## K2NiF4-type calcium orthogermanate in I4/mmm
r²SCAN0 results
remark: without LO-TO splitting
highest phonon wavenumber at q = 0 (without LO–TO splitting): 760 1/cm

## tetragonal SrPd₂Au₄(310) in I4/mmm
DFT (r2SCAN) results
E_vac − EF: 3.95 eV